{"compound": "Ca1 O6 Pb2 Ru1", "space_group": "R3", "system": "R3-ordered, unlike-pair fraction 71%", "method": "MACE-MPA-0 (machine-learned potential)", "energy relative to the R-3 order with 57% unlike pairs [meV/atom]": 51.10}
{"compound": "Cd1 La2 Ni1 O6", "space_group": "R3", "system": "R3-ordered, unlike-pair fraction 71%", "method": "r2SCAN meta-GGA", "energy relative to the R-3 order with 57% unlike pairs [meV/atom]": 156.3}